DFT results

TM run on Mg3RhPd2Ga3 [P-62m], In substituting for Mg, 1 in 9 (remark: doubtful: it includes the strain energy of another functional's geometry) finished: substitutional energy = 0.17 eV
r2SCAN run on rhombohedral In₃MgCa₂Sr₂ [R3m] finished: bulk modulus = 31 GPa
LDA run on tetragonal AgYS₂ [P4̄2₁m] finished: electron band mass = 0.53 m_0
HSE06 run on LaAgCdP2 [P3m1], neutral P vacancy (next to 3 Ag, 1 Cd and 3 La), 45-atom cell finished: computed largest energy gap near the Fermi level = 1.212 eV, computed energy gap between occupied and unoccupied states = 0.000 eV
r2SCAN run on TiVMo2N4 [P-6m2], (11-20) surface, 4.2 Å film finished: density of states within about 0.2 eV of the Fermi energy = 0.656 states/eV per atom
r2SCAN run on hexagonal Al₂Ni₃Ca [P6/mmm], neutral nickel-site vacancy (VNi), 36-atom cell, from the pure elements finished: ΔEf = 1.57 eV
HSE06 run on monoclinic Hg₂Cd₃Te₅ [Cm], arsenic incorporated on the tellurium sublattice (AsTe) (site 2 of 5), 1 in 15 finished: computed largest energy gap near the Fermi level = 0.785 eV, computed energy gap between occupied and unoccupied states = 0.000 eV
HSE06 run on HfZrSbAs [P-3m1], (11-20) surface, 7.7 Å film finished: E_vac − EF = 4.07 eV
r2SCAN+SOC run on tetragonal In₂Cu₂Ni₂TiHf [P4̄m2], tin incorporated on the indium sublattice (SnIn) (site 1 of 2), 1 in 8 finished: density of states within about 0.4 eV of the Fermi energy = 0.409 states/eV per atom
SOGGA run on tetragonal Sn₃Ru₄Sc [I4/mmm] finished: computed band gap Eg = 0.00 eV
SOGGA11 run on Mg2Ge [P4/nmm], Al substituting for Mg (12-fold site), 1 in 16 finished: density of states within about 0.4 eV of the Fermi energy = 0.218 states/eV per atom
PBEsol run on trigonal NiPtCoSi₆ [P3m1], neutral platinum-site vacancy (VPt), 36-atom cell, from the pure elements finished: ΔEf = 3.01 eV
MACE-MPA-0 (machine-learned potential) run on monoclinic HgZn₂MgSTe₃ [Pm] finished: aggregate shear-wave velocity VS = 1.764 km/s, Debye temperature from elastic constants = 189.0 K
HSE06 run on MoV, (001)-oriented film, about 12 Å thick ({100} on the underlying cubic axes) finished: density of states within about 0.2 eV of the Fermi energy = 0.996 states/eV per atom
r2SCAN run on monoclinic TiMg₄SiO₈ [C2/m], bismuth incorporated on the silicon sublattice (BiSi), 1 in 4 finished: net spin magnetic moment per cell = 1 μB, largest local magnetic moment (spin contribution) = 0.206 μB
PBEsol run on orthorhombic BiLuO₃ [Pnma] finished: frequency of the lowest Γ-point optical mode (negative values denote imaginary frequencies) = 58.76 cm⁻¹
HSE06+D3 run on orthorhombic InScS₃ [Cmc2₁], free-standing 2D crystal, 1 layer finished: ⟨dNN⟩ = 2.466 Å, out-of-plane distance between the outermost atoms = 7.213 Å, lattice parameter a = 3.866 Å, length of lattice vector b = 6.321 Å
MS1 run on W2MoReS8 [Imm2] finished: density of states within about 0.4 eV of the Fermi energy = 0.234 states/eV per atom
HSE06 run on trigonal Sn₂Cu₃Ni₆Sb [P3̄m1], gold incorporated on the nickel sublattice (AuNi) (next to 4 Cu, 1 Sb and 3 Sn), 1 in 24 finished: substitutional energy = 0.74 eV
PET-OMAD-S (machine-learned potential) run on Sc4Li2Al3Ga [Amm2] finished: G_VRH = 28.88 GPa, isotropic Young's modulus in the Voigt–Reuss–Hill (VRH) scheme = 74.11 GPa, frequency of the highest optical mode at Γ in the computed cell = 435.4 cm⁻¹, mixing enthalpy with respect to P4/mbm Sc₂LiGa₂ and P4/mbm Sc₂LiAl₂ = 0.507 meV atom⁻¹, polycrystalline Poisson's ratio ν (Hill average) = 0.283, isotropic aggregate VP = 5.711 km/s
EV93 run on tetragonal Ir₂CeGe₂ [P4/nmm] finished: magnetic moment per atom = 0.13 μB per atom
LDA run on Sc2Ga2GeO8 [C2/m], neutral O vacancy (next to 3 Ga and 1 Sc), 26-atom cell finished: computed largest energy gap near the Fermi level = 2.007 eV, computed energy gap between occupied and unoccupied states = 2.007 eV
r2SCAN+D3(BJ) run on monoclinic Mo₂TiS₆ [Cm] finished: average layer spacing d_avg = 6.029 Å
r2SCAN run on orthorhombic Al₆NiRh₃Co₂ [Immm] (remark: doubtful: the average over energy may be far from the value at the Fermi level itself, and can even change the other way) finished: density of states within about 0.4 eV of the Fermi energy = 0.455 states/eV per atom
HSE06 run on cubic In₄Cd₃ZnLa₄Mg₄ [P4̄3m] finished: computed band gap Eg = 0.00 eV
r2SCAN+rVV10 run on orthorhombic PtNa₂Te₂ [Cmc2₁], phosphorus incorporated on the tellurium sublattice (PTe) (5-fold site), 1 in 12 (remark: doubtful: it includes the strain energy of another functional's geometry) finished: substitutional energy = 1.10 eV
PBEsol run on Ba2InTe4 [P21/m] (remark: doubtful) finished: density of states within about 0.4 eV of the Fermi energy = 0.025 states/eV per atom
PBEsol run on tetragonal Zn₄Sc₅Mg [P4/mmm], titanium incorporated on the scandium sublattice (TiSc) (site 3 of 3), 1 in 20 (remark: doubtful) finished: net spin magnetic moment per cell = 1.202 μB
r2SCAN run on tetragonal RuSrPF [P4/nmm], (101)-oriented surface, 14.5 Å film finished: density of states within about 0.2 eV of the Fermi energy = 0.245 states/eV per atom
PBEsol run on monoclinic HfO₂ [C2/m], (010)-oriented surface, 11.8 Å film finished: surface formation energy = 1.56 J/m²
r2SCAN run on ZrSiP2 [P1], As substituting for P (next to 1 Si), 1 in 14 finished: substitutional energy = 0.38 eV
SOGGA run on tetragonal YBa₄O₅ [I4] finished: computed band gap Eg = 0.00 eV